Calculated properties

We ran DFT-r2SCAN on Au7LuBa4F32 in P1 and found that its heat of formation is -2.4 eV atom⁻¹.
We ran DFT-r2SCAN on Ta2TiB2 in P4/mbm and found that its heat of formation is -0.7 eV atom⁻¹.